formation of [Ir(SiH3)2(acac)(CO)] by gas-phase oxidative addition of Si2H6 to [Ir(acac)(CO)], acac: acetylacetonate by r²SCAN-D4//ωB97X-D3(BJ) (remark: the same calculation in ωB97M-V missed its lab check on transition metals' reaction enthalpies) -> ΔHr(T = 298 K) -295.2 kJ/mol
gas-phase reaction Al(CH3CH(CH2)CH3)3 → AlH(CH3CH(CH2)CH3)2 + CH3C(CH2)CH3 by rev-vdW-DF2//PBE0-D3(BJ) (remark: the same calculation in ωB97M-V missed its lab check) -> ΔHr(T = 298 K) 94.9 kJ/mol
the gas-phase ligand exchange SiCl(CH3)3 + Zn(C2H5)2 → SiCl(CH2CH3)(CH3)2 + Zn(C2H5)(CH3) by r²SCAN-D4//ωB97X-D3(BJ) (remark: not checked against measurements) -> ΔHr(T = 298 K) -9.2 kJ/mol
gas-phase reaction TeH(nPr) → TeH2 + propene by PBE0-D3(BJ) (remark: not checked against measurements) -> 298 K reaction enthalpy 94.5 kJ/mol, ΔS(298 K, 1 bar) for the reaction 151 J/(mol K)
gas-phase reaction SiH2(CH3)2 → Si(CH3)2 + H2 by PBE0-D3(BJ) (remark: not checked against measurements) -> ΔHr(T = 298 K) 242.7 kJ/mol, reaction entropy change, ΔSr, at 298 K and 1 bar 135 J/(mol K)
the gas-phase reaction Mo(NMe2)4 + NH3 → Mo(NH2)(NMe2)3 + HNMe2 by PBE0-D3(BJ) (remark: not checked against measurements) -> 298 K reaction enthalpy 22.3 kJ/mol, ΔS(298 K, 1 bar) for the reaction 35 J/(mol K)
abstraction reaction SnCl4 + SiH3 → SnCl3 + SiH3Cl in the gas phase by PBE0-D3(BJ)//ωB97X-D3(BJ) -> ΔHr(T = 298 K) -107.6 kJ/mol
gas-phase protolysis Rh(Me-amd)(CO)2 + HCl → RhCl(CO)2 + HMe-amd, HMe-amd: N,N'-dimethylacetamidine, Me-amd: N,N'-dimethylacetamidinate by r²SCAN-D4//ωB97X-D3(BJ) (remark: the same calculation in ωB97M-V missed its lab check on transition metals' reaction enthalpies) -> ΔHr(T = 298 K) 51.4 kJ/mol
the gas-phase oxidative addition RhCp(CO) + SiH4 → RhH(SiH3)Cp(CO) by r²SCAN-D4//ωB97X-D3(BJ) (remark: the same calculation in ωB97M-V missed its lab check on transition metals' reaction enthalpies) -> ΔHr(T = 298 K) -221.8 kJ/mol
gas-phase reaction Al(EtCp)(CH3)2 → Al(CH3)2 + EtCp by optB88-vdW//PBE0-D3(BJ) (remark: not checked against measurements) -> ΔHr(T = 298 K) 298.6 kJ/mol
the gas-phase reaction Sr(C5Me5)2 + H2O → Sr(C5Me5)(OH) + C5Me5H by PBE0-D3(BJ) (remark: not checked against measurements) -> 298 K reaction enthalpy 47.5 kJ/mol, ΔS(298 K, 1 bar) for the reaction 26 J/(mol K)
the gas-phase reaction Ti(N(CH3)2)3Cp → Ti(N(CH3)2)3 + Cp by RPBE//PBE0-D3(BJ) (remark: not checked against measurements) -> ΔHr(T = 298 K) 249.7 kJ/mol